DFT results

Mo(CO)6 adsorption complex on OH-covered amorphous SiO2, with 4.1 OH groups/nm², molecular adsorption, coverage 0.69 nm⁻² by rev-vdW-DF2//r2SCAN+rVV10 (remark: the same calculation in r2SCAN+rVV10 missed its lab check; one small patch, and a learned potential made the glass; the surface is metastable, as it has a lower form) => electronic adsorption energy ΔE_ads, exothermic negative -0.64 eV
pyridine adsorbed on Si(111), with one H on each top Si atom, molecular adsorption, coverage 0.87 nm⁻² by HSE06-D3//r2SCAN+rVV10 (remark: not checked against measurements) => electronic adsorption energy ΔE_ads, exothermic negative -0.40 eV